Simulation summary

Formula; Symmetry; System; Theory; Frequency below which heat is carried (50%) [cm-1]; Frequency below which heat is carried (90%) [cm-1]
Sr3Zn2P4; C2/m; at 300 K; r²SCAN; 54; 134
CrTeSe4; P2/m; at 600 K; r2SCAN+rVV10; 49; 103
Ba4S2SeTe; #10; T/K = 600; r2SCAN+rVV10; 36; 82
Be2CuGaTe4; #121; T/K = 600; r2SCAN+rVV10; 47; 96
BrOYb; #129; T/K = 300; r2SCAN+rVV10; 75; 434
MnNbO3; #2; T/K = 300; r2SCAN+U; 67; 193
PdSe3Si; #12; T/K = 300; r2SCAN+rVV10; 57; 126
Ca3SeO6; R-3; at 600 K; r²SCAN; 72; 161